First-principles data

Within r²SCAN molecular dynamics, the recoil ejection of MoCl from the surface of Cl-doped ML MoS2, 1.4 nm⁻² of Cl on S sites (outward-normal kick to the whole MoCl group incl. shared ligands, 5 Mo-S and 2 Cl-Mo bonds to the surface, Mo 1.77 Å below the highest atom, 1.40 nm² cell, 0 K, one trajectory, 15.32 eV recoil) is found to have a gain in potential energy (at 12.62 fs) of 3.12 eV, a gain in potential energy (at 24.62 fs) of 4.94 eV, a gain in potential energy (at 42.08 fs) of 6.69 eV, a gain in potential energy (at 60.36 fs) of 7.99 eV, a gain in potential energy (at 78.56 fs) of 7.45 eV and a gain in potential energy (at 96.86 fs) of 7.96 eV.